Calculated properties

* TiCaTeO₆ in P312: r²SCAN static relative permittivity 13.7
* GaB₂N₂P in I4̄m2: PBEsol (remark: doubtful) m_e* 0.40 m0